First-principles data

When AlAg4Au (010) [Cmmm] (t_film = 12.5 Å) is calculated with GGA-PBEsol, the density of states within about 0.2 eV of the Fermi level is 0.303 states/eV per atom. We ran r²SCAN on a nanosheet of Sn2Ti2SSe7 [Cm] (thickness of 2 layers) and found that its density of states within about 0.2 eV of the Fermi level is 0.184 states/eV per atom. We ran r²SCAN on CoFe2 (11-20) [P-6m2] (t_film = 3.6 Å) and found that its density of states within about 0.2 eV of the Fermi level is 0.669 states/eV per atom, its spin polarisation near the Fermi level is -60.14 % and its largest spin moment on one atom is 3.234 μB. We ran r²SCAN on Nb2TiGe6 [C222] and found that its density of states within about 0.2 eV of the Fermi level is 0.277 states/eV per atom. When IrNb4Ti4 (110) [I4/mmm] (t_film = 13.6 Å) is calculated with r²SCAN, the density of states within about 0.2 eV of the Fermi level is 1.272 states/eV per atom. We ran HSE on AlRh5Ti4 [P4/mmm] and found that its density of states within about 0.2 eV of the Fermi level is 0.642 states/eV per atom. When ScYLa2 [R3m] is calculated with r2SCAN+SOC, the density of states within about 0.2 eV of the Fermi level is 1.435 states/eV per atom and the mean Fermi velocity is 2.236 10⁵ m/s. When a (100) film of Ta2WMo6 (about 12 Å thick (on the ordered crystal's own axes), with Nb for the outermost Mo) is calculated with HSE, the density of states within about 0.2 eV of the Fermi level is 0.413 states/eV per atom.